## Na2Zn17 [R-3m]
r2SCAN meta-GGA results
imaginary part of the interband dielectric function averaged over 800–2500 nm: 77.9
average 700–1350 nm optical absorption per particle volume for a small spherical nanoparticle in water: 2.2 μm² per μm³
average 400–700 nm optical absorption per particle volume for a small spherical nanoparticle in water: 8.7 μm² per μm³

## InPtLi2 [F-43m]
r2SCAN meta-GGA results
imaginary part of the interband dielectric function averaged over 800–2500 nm: 24.5
average 700–1350 nm optical absorption per particle volume for a small spherical nanoparticle in water: 2.0 μm² per μm³
average 400–700 nm optical absorption per particle volume for a small spherical nanoparticle in water: 37.1 μm² per μm³

## Sr2Cd17 [R-3m]
r2SCAN meta-GGA results
imaginary part of the interband dielectric function averaged over 800–2500 nm: 61.8
average 700–1350 nm optical absorption per particle volume for a small spherical nanoparticle in water: 2.7 μm² per μm³
average 400–700 nm optical absorption per particle volume for a small spherical nanoparticle in water: 10.8 μm² per μm³

## ZnAu2K2 [I4/mmm]
r2SCAN meta-GGA results
imaginary part of the interband dielectric function averaged over 800–2500 nm: 1.4
average 700–1350 nm optical absorption per particle volume for a small spherical nanoparticle in water: 23.8 μm² per μm³
average 400–700 nm optical absorption per particle volume for a small spherical nanoparticle in water: 29.2 μm² per μm³

## VC [P63/mmc]
r2SCAN+rVV10 results
imaginary part of the interband dielectric function averaged over 800–2500 nm: 46.8
average 700–1350 nm optical absorption per particle volume for a small spherical nanoparticle in water: 4.9 μm² per μm³
average 400–700 nm optical absorption per particle volume for a small spherical nanoparticle in water: 12.2 μm² per μm³

## Ca4YIr [I4/m]
r2SCAN meta-GGA results
imaginary part of the interband dielectric function averaged over 800–2500 nm: 31.1
average 700–1350 nm optical absorption per particle volume for a small spherical nanoparticle in water: 6.3 μm² per μm³
average 400–700 nm optical absorption per particle volume for a small spherical nanoparticle in water: 38.1 μm² per μm³

## AgRhSm2 [Fm-3m]
r2SCAN meta-GGA results
imaginary part of the interband dielectric function averaged over 800–2500 nm: 19.8
average 700–1350 nm optical absorption per particle volume for a small spherical nanoparticle in water: 9.2 μm² per μm³
average 400–700 nm optical absorption per particle volume for a small spherical nanoparticle in water: 21.0 μm² per μm³

## Tl3Hg2 [I-43d]
r2SCAN meta-GGA results
imaginary part of the interband dielectric function averaged over 800–2500 nm: 62.4
average 700–1350 nm optical absorption per particle volume for a small spherical nanoparticle in water: 2.9 μm² per μm³
average 400–700 nm optical absorption per particle volume for a small spherical nanoparticle in water: 20.4 μm² per μm³